Simulation summary

Zn7ReO8(O2)4 (P1, No. 1) by DFT-r2SCAN => shear modulus G 22 GPa, Young's modulus (Y) 57 GPa